{"compound": "hexagonal Ti4AuHgC2", "space_group": "P-6m2, #187", "method": "PET-OMAD-S (machine-learned potential)", "elastic modulus C44 [GPa]": 50.84, "isotropic Poisson ratio (VRH)": 0.298, "polycrystalline longitudinal elastic wave velocity vl [km/s]": 5.081, "speed of sound (shear waves, polycrystal) [km/s]": 2.723, "Debye characteristic temperature from elastic data [K]": 376.7}
{"compound": "trigonal Ga5Al3Se7S", "space_group": "P3m1, #156", "method": "PET-OMat-S+D3(BJ) (machine-learned potential)", "elastic modulus C44 [GPa]": 8.85, "isotropic Poisson ratio (VRH)": 0.243}